1. D022 TaAl3: r²SCAN bulk resistivity at room temperature 23.4 μΩ cm [observed: resistivity 141.9 μΩ cm]